Q: What does rev-vdW-DF2 give for a bilayer of BiTeCl (Te-Bi-Cl from the bottom) on BiTeCl (Cl-Bi-Te from the bottom) in AcB CbA stacking (sites lettered from the bottom, anions in capitals) (remark: not checked against measurements)?
A: The rigid-layer shear (C) mode frequency is 11.9 cm-1 and the layer-breathing mode (LBM) frequency for rigid layers is 24.4 cm-1.

Q: What does optB86b-vdW give for a GaSe-type In2SSe homobilayer with S-terminated inner faces and Se-terminated outer faces in AbbA BaaB stacking, In pairs in the middle of each layer (sites lettered from the bottom, anions in capitals) (remark: not checked against measurements)?
A: The rigid-layer shear (C) mode frequency is 14.2 cm-1 and the layer-breathing mode (LBM) frequency for rigid layers is 26.3 cm-1.